HSEsol predicts that CoCu2Al3 (space group C2/m, #12) (remark: doubtful: the cell and its end members may not have kept one structure) has a ΔE_mix vs. Pm-3m CoAl and Pm-3m CuAl of 4.524 meV per atom.